Computed values

ScZr4Cu [#123]
functional: PET-MAD-S 1.6 (machine-learned potential)
enthalpy of formation: -0.03 eV per atom